tetragonal Ag1 Ba1 Sr1 [#107] | r2SCAN meta-GGA | unscreened free-electron (Drude) plasma energy: 3.31 eV | lowest of the three principal unscreened plasma energies: 2.98 eV | lowest bulk plasmon energy: 5.77 eV | localized surface plasmon resonance quality factor −ε_1/ε_2 at 633 nm: 0.87 | absorptance averaged over the solar spectrum in the opaque limit: 44 % | visible transmittance T_vis at a film thickness of 10 nm: 53 %
hexagonal Al2 Co1 Hf3 Zr3 [#189] | r2SCAN meta-GGA | bulk modulus: 115 GPa
Sr2Rh4PtB4 [Fmmm] | r2SCAN meta-GGA | ε_2 at 3 eV excluding the intraband (Drude) term: 9.4 | ε_2 at 5 eV excluding the intraband (Drude) term: 6.9
orthorhombic Ba2 Mg3 Zn6 [#65] | r2SCAN meta-GGA | unscreened free-electron (Drude) plasma energy: 4.26 eV | lowest of the three principal unscreened plasma energies: 3.81 eV | lowest bulk plasmon energy: 10.20 eV | localized surface plasmon resonance quality factor −ε_1/ε_2 at 633 nm: 0.95 | absorptance averaged over the solar spectrum in the opaque limit: 30 % | visible transmittance T_vis at a film thickness of 10 nm: 34 %
monoclinic F3 K1 O1 Te1 [#4] | r2SCAN meta-GGA | V_zz(K): 1.29 ×10²¹ V/m² | K-site field-gradient asymmetry parameter: 0.63 | K quadrupolar coupling constant C_Q (absolute value): 1.89 MHz | highest NQR transition frequency for K: 1.00 MHz | V_zz(Te): -70.2 ×10²¹ V/m² | Te-site field-gradient asymmetry parameter: 0.11
tetragonal Co4 In5 Ni1 [#123] | r2SCAN meta-GGA | electron occupation of the 3d subshell per nickel atom: 9.0 | mean energy of the filled nickel 3d states measured from the Fermi level: -1.83 eV | electron occupation of the 3d subshell per cobalt atom: 8.0 | mean energy of the filled cobalt 3d states measured from the Fermi level: -1.74 eV | electron occupation of the 5s subshell per indium atom: 1.0 | mean energy of the filled indium 5s states measured from the Fermi level: -6.70 eV
monoclinic Co1 F5 Sb1 [#15] | r2SCAN+U shifted to the HSE06 gap | refractive index n (λ → ∞): 1.68 | ion-clamped dielectric constant: 2.82 | n(589 nm): 1.71 | long-wavelength birefringence: 0.098 | birefringence at 589 nm: 0.107 | Abbe number (ν_d): 37
orthorhombic C1 Sb1 Sn1 Y4 [#63] | r2SCAN meta-GGA | elastic stiffness constant C44: 26.4 GPa | elastic stiffness constant C55: 66.5 GPa | elastic stiffness constant C66: 26.7 GPa